DFT results

crystal	space group	system	method	remark	result
BaCaMn₄As₄	Pm, no. 6	-	DFT (PBEsol)	not the ground state	density ρ 6.163 g cm⁻³; mean nearest-neighbour distance 2.536 Å; cell parameter a 6.986 Å; unit-cell parameter b 3.671 Å; c-axis lattice parameter 7.358 Å; conventional-cell β 95.62 degrees
Zr3PO	R3	R3 order with 62% unlike pairs	DFT (r2SCAN)	-	density ρ 6.101 g cm⁻³; mean nearest-neighbour distance 2.343 Å; cell parameter a 5.965 Å; c-axis lattice parameter 33.98 Å
UFeSn	P-62m, no. 189	-	DFT (PBEsol)	doubtful	density ρ 12.45 g cm⁻³; mean nearest-neighbour distance 2.717 Å; cell parameter a 6.967 Å; c-axis lattice parameter 3.927 Å; ⟨d_NN⟩ (Sn site, 12-fold coordination) 2.959 Å
MnRu4Sn3	I4/mmm	-	DFT (PBEsol)	-	density ρ 10.97 g cm⁻³; mean nearest-neighbour distance 2.696 Å; cell parameter a 4.446 Å; c-axis lattice parameter 12.49 Å; average Sn-site bond length (first coordination sphere) 2.860 Å
ScHfP	P4/nmm, no. 129	-	DFT (r2SCAN)	-	density ρ 7.540 g cm⁻³; mean nearest-neighbour distance 2.725 Å; cell parameter a 3.932 Å; c-axis lattice parameter 7.248 Å; ⟨d_NN⟩ (P site, 9-fold coordination) 2.799 Å
ScGaInYN₄	Pm, no. 6	-	DFT (r2SCAN)	-	density ρ 5.245 g cm⁻³; mean nearest-neighbour distance 2.049 Å; cell parameter a 5.496 Å; unit-cell parameter b 3.517 Å; c-axis lattice parameter 6.134 Å; conventional-cell β 90.89 degrees
Cs₂CAs₂	I4/mmm, no. 139	-	DFT (PBEsol)	-	density ρ 2.740 g cm⁻³; mean nearest-neighbour distance 2.521 Å; cell parameter a 7.102 Å; ⟨d_NN⟩ (Cs site, 4-fold coordination) 3.639 Å
Tl₄AsP₃S₈Se₈	C2, no. 5	-	DFT (r2SCAN)	-	density ρ 4.636 g cm⁻³; mean nearest-neighbour distance 2.220 Å; cell parameter a 18.50 Å; unit-cell parameter b 9.447 Å; c-axis lattice parameter 8.483 Å; conventional-cell β 115.1 degrees
Ti₅Ni₆Al	Immm, no. 71	-	DFT (r2SCAN)	-	density ρ 6.539 g cm⁻³; mean nearest-neighbour distance 2.489 Å; cell parameter a 4.155 Å; unit-cell parameter b 5.792 Å; c-axis lattice parameter 13.05 Å; average Ni-site bond length (first coordination sphere) 2.726 Å
Ga₆C₃N₂	R-3m, no. 166	-	DFT (r2SCAN)	-	density ρ 6.017 g cm⁻³; mean nearest-neighbour distance 1.947 Å; cell parameter a 3.308 Å; c-axis lattice parameter 42.13 Å; average Ga-site bond length (first coordination sphere) 1.977 Å
Gd₂Au₂In	P4/mbm, no. 127	-	DFT (PBEsol)	-	density ρ 11.75 g cm⁻³; mean nearest-neighbour distance 2.922 Å; cell parameter a 7.826 Å; c-axis lattice parameter 3.800 Å; average Au-site bond length (first coordination sphere) 2.843 Å
LiPtSn	F-43m	-	DFT (r2SCAN)	-	density ρ 9.119 g cm⁻³; mean nearest-neighbour distance 2.667 Å; cell parameter a 6.159 Å; ⟨d_NN⟩ (Li site, 4-fold coordination) 2.667 Å
Cr₇Al	I4/mmm, no. 139	-	DFT (PBEsol)	-	density ρ 7.074 g cm⁻³; mean nearest-neighbour distance 2.425 Å; cell parameter a 4.005 Å; c-axis lattice parameter 11.44 Å; ⟨d_NN⟩ (Al site, 14-fold coordination) 2.643 Å
CeZrSbO₆	P312, no. 149	-	DFT (PBEsol)	-	density ρ 5.915 g cm⁻³; mean nearest-neighbour distance 2.070 Å; cell parameter a 5.414 Å; c-axis lattice parameter 4.966 Å; ⟨d_NN⟩ (Ce site, 6-fold coordination) 2.383 Å
HfWZr₂Si₄	Pmm2, no. 25	-	DFT (PBEsol)	-	density ρ 8.121 g cm⁻³; mean nearest-neighbour distance 2.627 Å; cell parameter a 3.678 Å; unit-cell parameter b 7.521 Å; c-axis lattice parameter 4.856 Å; ⟨d_NN⟩ (Zr site, 12-fold coordination) 2.934 Å
Pt₂Ni₂AgRu₃	P1, no. 1	-	DFT (r2SCAN)	-	density ρ 13.98 g cm⁻³; mean nearest-neighbour distance 2.564 Å; cell parameter a 5.450 Å; unit-cell parameter b 5.451 Å; c-axis lattice parameter 7.833 Å